Simulation summary

compound & symmetry & system & method & minimum optical phonon frequency ω$_{min}$ at the Γ point (imaginary modes negative) [cm⁻¹] \\
\hline
Cu2ZnSnSe4 & I-42m & -2.4% uniaxial strain along [110], other dimensions held & DFT-PBEsol & 52.79 \\